First-principles data

Formula & Symmetry & Case & Method & Remark & Energy of substitution [eV] \\
\hline
Rb₂KAu₃Bi₂ & R3̄m & Sn dopant on a Bi site, 1 in 8 & DFT-r2SCAN & doubtful & 0.39 \\